At the r2SCAN+rVV10 level, the reaction O-H* + ZrBr4 → O-ZrBr3* + HBr (first ligand exchange) on hydroxylated HfO₂(1̄11) of the monoclinic phase, with 2.3 terminal and 2.3 bridging OH groups per nm² (lateral cell size 1.31 nm²) (remark: other bonds change too) shows a saddle-point distance R(H···Br) of the bond formed in the reaction of 1.53 Å, a saddle-point distance R(Zr···O) of the bond formed in the reaction of 2.22 Å, a saddle-point distance R(O···H) of the bond broken in the reaction of 1.54 Å and a saddle-point distance R(Zr···Br) of the bond broken in the reaction of 3.56 Å.